Computed values

1. BaCaHf2O6 (space group Imm2, orthorhombic): evGW0@r²SCAN theoretical band gap 6.13 eV
2. CdZnTe2 (space group I-42d): vdW-DF-C09 theoretical band gap 0.91 eV
3. Ba2SrS3 (space group P-3m1): DD-RSH-CAM theoretical band gap 3.85 eV
4. SrAl2Te4 (space group I422): AM05 theoretical band gap 1.49 eV
5. NbZnIn2 (space group P4/mmm, tetragonal): PBEsol+DMFT theoretical band gap 0.00 eV
6. Ca2PtAu (space group Fm-3m): LDA theoretical band gap 0.00 eV
7. CaPdGa2Si (space group I4mm, tetragonal): r²SCAN theoretical band gap 0.00 eV
8. NaZn2GaO4 (space group I-42m, tetragonal): r²SCANh+SOC theoretical band gap 3.04 eV
9. cadmium metaborate (space group Cccm, orthorhombic), under uniaxial strain of +0.8% in the [100] direction: r²SCAN theoretical band gap 3.77 eV
10. ZnTl2SiSe4 (space group I-42m, tetragonal): GGA-PBEsol theoretical band gap 0.33 eV
11. BaSrBiSbO6 (space group Cm, monoclinic): r²SCAN theoretical band gap 2.42 eV
12. SrTaN2 (space group R-3m, rhombohedral): HSE06 theoretical band gap 0.00 eV
13. LaPtAsO6 (space group P312, trigonal): GW (G0W0@HSE06) theoretical band gap 5.06 eV
14. LuScAu2O6 (space group P2/m, monoclinic): HISS+SOC theoretical band gap 2.40 eV
15. SrAg5Cd (space group I-4m2, tetragonal): HSE12s theoretical band gap 0.00 eV
16. ScInAl2N4 (space group C2/m, monoclinic), +0.8% (100) biaxial strain: HSE06 theoretical band gap 3.17 eV
17. Rh3In (space group Pm-3m, cubic): vdW-DF theoretical band gap 0.00 eV
18. CaCu2C2 (space group Fddd, orthorhombic): LDA theoretical band gap 0.00 eV
19. Y2CoNiSe6 (space group R-3, rhombohedral): HISS+SOC theoretical band gap 0.00 eV
20. TiAuIn (space group F-43m), +3% biaxial strain in the (001) plane: mTASK theoretical band gap 0.53 eV
21. Hg4SSeTe2 (space group P3m1, trigonal): GGA-PBEsol theoretical band gap 0.00 eV
22. TiNbCN (space group P4mm, tetragonal): HSE06 theoretical band gap 0.00 eV
23. SrNiZnAl2 (space group I4mm, tetragonal), cell parameters taken from SrPtZnAl2: optB88-vdW theoretical band gap 0.00 eV
24. ordered Zn0.6Hg0.4Te (space group R3m, rhombohedral): HSE06 theoretical band gap 0.95 eV